DFT results

- SnO2 (P42/mnm) at a substitutional W doping level of 5.7×10²⁰/cm³ (2.08% of Sn positions), periodically repeated neutral dopants, lattice constants fixed at the undoped r2SCAN values, no SOC: TASK on r²SCAN geometries (remark: not checked against measurements; dopant states pin the Fermi level, so the carrier count is an estimate) mean energy of the second-lowest majority-spin W d level in the conduction band (above the valence band edge) 3.57 eV, bottom of the second-lowest majority-spin W d level in the conduction band (above the valence band edge) 3.42 eV, top of the second-lowest majority-spin W d level in the conduction band (above the valence band edge) 3.66 eV, filling of the second-lowest majority-spin W d level in the conduction band 2 %, share on W of the second-lowest majority-spin W d level in the conduction band 73 %
- In2O3 (Ia-3) doped with tungsten to 9.5×10²⁰ cm⁻³ (3.12% of the indium sites), r2SCAN cell dimensions of the dopant-free crystal, periodic neutral dopants on 6-coordinate sites with O ligands, local point group 2, spin-orbit effects excluded: TASK on r²SCAN geometries (remark: not checked against measurements; another form is close in energy, and other methods may prefer it) mean energy of the second-lowest majority-spin W d level in the conduction band (above the valence band edge) 4.44 eV, bottom of the second-lowest majority-spin W d level in the conduction band (above the valence band edge) 4.32 eV, top of the second-lowest majority-spin W d level in the conduction band (above the valence band edge) 4.58 eV, filling of the second-lowest majority-spin W d level in the conduction band 0.0 %, share on W of the second-lowest majority-spin W d level in the conduction band 57 %